Calculated properties

Formula, Symmetry, Functional, Average distance from the Ag site to its 8 nearest neighbors [Å]
intermetallic W₃Ag, "P2/m, #10", DFT-PBE, 2.791